Computed values

formula & space group & case & functional & remark & result \\
\hline
MgZnGa2Al2O8 & Imm2 & - & r2SCAN+D4 & doubtful & hole conductivity effective mass (directional harmonic mean) 2.232 m_0 \\
LiSr2AuO4 & P4/mmm & - & vdW-DF2 & - & atomic volume 15.1 Å3/atom \\
Co$_{3}$Ru$_{2}$Si$_{5}$ & C2/m & - & MACE-MPA-0 (machine-learned potential) & - & atomic volume 11.7 Å3/atom \\
Pt2Si3 & P-4c2 & - & DFT (PBEsol) & - & E$_{form}$ -0.28 eV atom⁻¹ \\
ordered Sb$_{2}$S$_{1.5}$Se$_{1.5}$ & - & nanosheet, +2% biaxial strain in its plane & HSE06@PBE & - & calculated direct gap E$_{g}$,dir 1.835 eV \\
In$_{5}$AlP$_{6}$ & Pm & +1.5% biaxial strain in the (010) plane & PBE0-1/3 & - & calculated bandgap energy 2.64 eV \\
Co$_{2}$In & C2/m & - & DFT (PBEsol) & - & ρ 9.457 g/cm3; ⟨d$_{NN}$⟩ 2.508 Å; lattice parameter along the a axis 9.633 Å; b-axis lattice constant 2.781 Å; cell length c 6.525 Å; conventional unit cell angle β 110.8 ° \\
TaNbO & P4mm & - & rVV10 & - & DOS near E$_{F}$ (about ±0.2 eV) 0.606 states/eV per atom; Voigt–Reuss–Hill shear modulus 65.49 GPa; Hill Young's modulus E$_{H}$ 178.6 GPa; stiffness matrix element C11 300.4 GPa; stiffness matrix element C12 214.8 GPa; stiffness matrix element C13 147.1 GPa \\